Q: What does r2SCAN ΔSCF on r2SCAN+rVV10 geometries give for a C atom (in a molecule with no bond to the surface; bonded to 3 H and C; one of 6 alike) of intact adsorbed Mo(NtBu)2(NMe2)2 on hydroxylated α-Al2O3(0001), with 15.3 bridging OH per nm² (coverage 0.73 per nm²) (remark: its lab check passed, but had no case like this)?
A: The binding energy Eb of the carbon 1s level with respect to the vacuum level of the surface without adsorbates (calibrated to one measured line) is 289.13 eV.

Task: estimate the PBE0-D3(BJ) on r2SCAN+rVV10 geometries result for one Kr atom in a-Al₃O₃N (at one cell's bottleneck, in a ring of 5 Al, 2 N and 3 O atoms, centred 1.84 Å from the nearest atom of the undisturbed glass, closest contact Kr to N 2.47 Å) (remark: not checked against measurements; a learned potential made the glass; bonds of the glass change; a lower path may be missing).
Answer: energy barrier for permeation from the gas phase to the highest saddle point on the most favourable path through the glass 6.53 eV and energy barrier for diffusion along the easiest path through the glass (highest point minus lowest-energy site) 3.44 eV

Q: What does RPBE on rescaled r2SCAN geometries give for cleavage on the (100) plane of ZrSi2 (Cmcm) (C49 structure, axes c < a < b, a cut that shares one atomic plane's atoms between the two sides, with 1 Zr and 1 Si per cell outermost on one side and 1 Zr and 3 Si per cell on the other) (remark: not checked against measurements)?
A: The relaxed W_sep (1×1 cell, total for the two surfaces) is 3.26 J/m^2.

Q: What does rev-vdW-DF2 give for an ordered monolayer of the thiol C12H26S (R-SH → RS* + ½ H2, R = dodecyl) on bare WC(0001), ending in W (remark: not checked against measurements; a small difference, which magnifies errors)?
A: The differential reaction energy per molecule from 3.90 to 4.55 molecules/nm² (negative = favorable) is -3.0 eV and the differential reaction energy per molecule from 4.55 to 5.47 molecules/nm² (negative = favorable) is -1.5 eV.

Q: What does HSE06-D3(BJ)//r2SCAN+rVV10 give for the etch step *Ta + *OH + HCl(g) + H2O(g) → *Ta-Cl + H2O(g) + H2O(g) (HCl turning OH into H2O, with H2O as the proton's relay) on amorphous Ta₂O₅ with a surface OH density of 4.7 nm⁻² (initial Ta coordination: O at 1.90, O at 1.90, O at 1.90, O at 2.04, O at 2.09, O at 2.10 Å, lateral cell area 1.27 nm²) (remark: not checked against measurements; a better way to the gas may need less; a higher saddle may lie on the way; one patch of a glass that a learned potential made; the saddle covers only a later part of the step; the surface is metastable, as it has a lower form)?
A: The overall activation energy (maximum energy rise from any state to any later state, desorption included) is 1.86 eV.

Task: estimate the PBEsol result for sulfur diffusion along the Σ9 (114)[11̄0] symmetric tilt grain boundary in bcc Mo (remark: the same calculation in r2SCAN missed its lab check).
Answer: Ea along [11̄0], with any defect formation energy included 1.28 eV

Task: estimate the ωB97X-D3(BJ) result for the product complex of the gas-phase protolysis Ti(N(CH3)2)3Cp + N2H4 → Ti(N(CH3)2)2(NH2NH)Cp + HN(CH3)2 (in the singlet electronic state).
Answer: titanium–nitrogen distance for the bond that the reaction cleaves 3.99 Å, Mayer bond order for the titanium–nitrogen bond that undergoes cleavage in the reaction 0.03, hydrogen–nitrogen distance for the bond that the reaction cleaves 3.15 Å, Mayer bond order for the hydrogen–nitrogen bond that undergoes cleavage in the reaction 0.00, Ti-N bond distance (bond that forms during the reaction) 1.94 Å and Mayer bond order of the Ti–N bond formed in the reaction 1.44

Q: What does r2SCAN+rVV10 give for the ligand transfer F* + SiHCl(CH3)2 → Cl* + SiHF(CH3)2, which hands Cl to a top Al atom (originally bonded to 5 F) on α-AlF₃(112̄0) surface (1.39 nm² surface cell) (remark: not checked against measurements)?
A: The E(most strongly bound state found) − E(separated reactants) is -1.57 eV.

Q: What does r2SCAN+rVV10 give for the band of the O-H stretch of hydrogen-bonded OH bonded to Si (the higher in wavenumber of 2 such; one mode per cell) at the reacting site after the step Mg-O-H* + Hf(NMe2)4 → Mg-O-Hf(NMe2)3* + HNMe2 (earlier: MgCp2 binds at O-H and loses Cp as CpH, then H2O replaces the grafted group's Cp with OH, releasing CpH) on (101) surface of α-cristobalite SiO₂ with 4.9 Q³ silanols/nm² (cell area 1.6 nm²) (remark: the product may have lower forms)?
A: The average interatomic distance in the bonds that stretch is 0.973 Å, the Cartesian harmonic force constant k coupling the two atoms along their bond is 45.4 eV/Å² and the H···O hydrogen-bond length is 2.19 Å.

Q: What does DD-RSH-CAM give for La_Ga in ordered Ga₀.₈₇₅Al₀.₁₂₅As (F4̄3m, No. 216) (alloy with ordered site occupancy, 4a crystallographic site with 4 adjacent arsenic atoms, 2.46 Å away on average) (remark: this charge state isn't settled)?
A: The dNN(La–As) at q = +1 is 2.79 Å and the off-center displacement of La (charge state +1) is 1.04 Å.

Q: What does rev-vdW-DF2 give for the Ir(hfac)(CO)₂* → Ir(CF₃C(O)CC(CF₃)O)(CO)₂* + H* step on an iridium(211) surface precovered with 7.7 CO per nm² (1.82 nm² cell, hfac: hexafluoroacetylacetonate) (remark: this method missed its lab check on clean surfaces' barriers; it may split as it lands)?
A: The transition-state energy relative to the adsorbed reactant is 1.50 eV.

Task: estimate the LDA result for wurtzite ZnO with Na on 8.33% of the cation sites and compensating vacancies on 4.17% of the O sites (stress-free, one quasi-random Zn44Na4O46 cell) (remark: not checked against measurements).
Answer: thickness-mode electromechanical coupling coefficient kt² 8.0 %

Task: estimate the r2SCAN result for wurtzite-type GaN with lutetium substituted on 33.3% of the cation sites ((0001)-oriented film at -3% epitaxial strain, biaxial, one Ga₃₂Lu₁₆N₄₈ special quasirandom structure, uniform switching through the hexagonal layered (h-BN-type) phase) (remark: the same calculation in r2SCAN+rVV10 missed its lab check; real films switch at far lower fields).
Answer: forward intrinsic coercive field (maximum-slope estimate from the switching path) 43.4 MV/cm and intrinsic coercive field from max. dE/dP along the path, backward switching 44.1 MV/cm

Q: What does r2SCAN give for an O atom (bonded to 3 In and 1 Ga at 1.91 to 2.46 Å) in amorphous In-Ga oxide (In:Ga = 2:1) (defect-free, quenched sample 4) (remark: such values missed their lab check; a learned potential made the glass; the sign means little, as η is near 1)?
A: The nuclear quadrupole coupling constant C_Q of ¹⁷O is -2.27 MHz and the EFG asymmetry parameter η is 0.95.

Q: What does RPBE-D3(0) on r2SCAN+rVV10 geometries give for a single P atom on free-standing monolayer 1H-WS₂ with two S vacancies, one per face, as close together as possible (remark: r2SCAN+rVV10 missed the one such barrier measured; bonds of the sheet break open; partly strain, at r2SCAN+rVV10's lattice constant)?
A: The TS energy for crossing the sheet (free-atom reference) is -1.71 eV and the energy relative to an adatom on the pristine sheet, at the transition state for passing through is -1.00 eV.

Q: What does ωB97M-V/SMD//B3LYP-D4 give for the first transition state in the aqueous cleavage of the Ge-Ge bond of GeH(GeH3)(OH)-GeH3 (a cluster model of germanium) by water (helped by NH3) (3 further explicit waters, etchant at 1 mol/L, associative path; at this point: Ge-O forms and H transfer)?
A: The WBI(Ge–Ge_leaving) is 0.96, the IAO atomic charge at the Ge centre is 0.55 e, the IAO partial charge of the leaving germanium atom is 0.25 e and the Wiberg bond index of the forming Ge–O bond is 0.30.

Q: What does PBEsol give for layered hexagonal (held flat) AlN with Mg on 25% of the cation sites and Ge on 25% of the cation sites (stress-free, one quasi-random Al24Mg12Ge12N48 cell) (remark: not checked against measurements)?
A: The energy difference from the wurtzite phase, E − E_wurtzite is 232.2 meV per formula unit.

Task: estimate the r2SCAN+rVV10 result for the reaction H2O(g) → O(surface) + H2(g) on Ta(110) surface carrying 13.0 adsorbed oxygen atoms per nm², with no termination before adsorption (0.92 nm² surface cell) (remark: this method missed its lab check).
Answer: average ΔE of reaction over the coverage range from zero to the present coverage -2.49 eV

Q: What does RPBE//rev-vdW-DF2 give for the reaction SiI3N(C(CH3)(NCH(CH3)2))(CH(CH3)2)* → SiI2N(C(CH3)(NCH(CH3)2))(CH(CH3)2)* + I* on Co/Si-terminated CoSi2(110) (remark: further bonds break past the saddle)?
A: The ETS relative to the gas-phase reactant is 1.22 eV.

Q: What does HSE06 ΔSCF on r2SCAN+rVV10 geometries give for a Si atom (in H7NSi3; bonded to 2 H and N, and to N of the surface; one of 2 alike) of reacted trisilylamine (split into H7NSi3 (on N) and 2 × H (on Al)) on bare AlN (101̄0) substrate (adsorbed at an areal density of 1.08/nm²) (remark: not checked against measurements; other products may be lower)?
A: The ΔBE(Si 2p3/2) vs. Si bonded to 3 H and N in SiH₃(NSi₂H₆)(g) is -0.54 eV.

Task: estimate the CCSD(T)//ωB97X-D3(BJ) result for the gas-phase dissociation Si(NH2)(NMe2)2 → Si(NH2)(NMe2) + NMe2 (remark: not checked against measurements).
Answer: dissociation energy at 0 K 1.85 eV

Task: estimate the RPBE on rescaled r2SCAN geometries result for a free-standing (111) nanofilm (thickness 1.17 nm) of hafnium(III) nitride (Fm3̄m, No. 225) (9 atomic planes, top and bottom surfaces terminated by hafnium) (remark: not checked against measurements).
Answer: energy per atom relative to the bulk crystal at 0 K (excess atoms referenced to Hf metal) 0.228 eV per atom and 0 K surface excess energy per nominal area with a metallic Hf reservoir for off-stoichiometric atoms 1.83 J/m^2

Task: estimate the LC-ωPBE-D3(BJ)/SMD//B3LYP-D4 result for the aqueous reaction H3PO4 + Si(OH)3(OSc(OH)2(H2O)) → Sc(OH)2(OP(O)(OH)2)(H2O) + Si(OH)4 (undissociated molecules at 1 mol/L in pure water, no explicit solvent) (remark: checked against only a few measurements).
Answer: free-energy change ΔG from reactants to products at 25 °C -43.5 kJ/mol

Task: estimate the ωB97M-V//r2SCAN+rVV10 result for the reaction GaBr* + F* + SiBr4(g) → GaBr2* + SiFBr3(g) at a top Ga atom (originally bonded to 6 F) on GaF₃(011̄2) surface at a six-coordinate site (2.01 nm² surface cell) (remark: not checked against measurements; a state may be metastable).
Answer: ligand uptake energy (negative = exothermic) -0.51 eV